According to r2SCAN+rVV10, TiSnTe₄ in #156 has a near-Fermi-level density of states (DOS, window half-width ≈ 0.2 eV) of 0.434 states/eV per atom.

According to DFT (r2SCAN), MoRu3Al2 in P4/mmm has a near-Fermi-level density of states (DOS, window half-width ≈ 0.2 eV) of 0.611 states/eV per atom.

According to DFT-PBEsol, Mo2IrSi3 in P4/mmm (+2% biaxial strain in the (110) plane) has a near-Fermi-level density of states (DOS, window half-width ≈ 0.2 eV) of 0.642 states/eV per atom, an E_strain of 10.64 meV/atom and a direction-averaged in-plane stress σip (positive for tension) of 5.923 GPa.

According to DFT (r2SCAN), MgTi in Cmme has a near-Fermi-level density of states (DOS, window half-width ≈ 0.2 eV) of 0.518 states/eV per atom, a mean Fermi speed of 3.208 10⁵ m/s, a free-carrier plasma energy averaged over all directions of 3.533 eV and a direction-averaged ρλ of 20.07 10⁻¹⁶ Ω m².